Simulation summary

zinc-blende BePo (space group F-43m), (110) surface, 12.3 Å film by hybrid DFT (HSE06) => electron affinity (EA) 3.1 eV
monoclinic RhFeS4 (space group P2_1/c, #14) by r2SCAN+rVV10 => density of electronic states g(E) within roughly 0.4 eV on either side of the Fermi level 0.632 states/eV per atom